Computed values

orthorhombic Mg-In compound Mg2In3 in Cmmm by r2SCAN+rVV10 -> shear modulus 21 GPa, Young's modulus 55 GPa
tetragonal Pt4Sc5Ba2Sb5S2 in I-4m2 by r²SCAN -> shear modulus 39 GPa, Young's modulus 101 GPa
hexagonal La-Ru-Pt-In compound La3RuPt2In3 in P-62m by r²SCAN -> shear modulus 25 GPa, Young's modulus 69 GPa
monoclinic AlMg2Ac4LaSi2N10 in P21/m by r2SCAN+rVV10 -> shear modulus 67 GPa, Young's modulus 173 GPa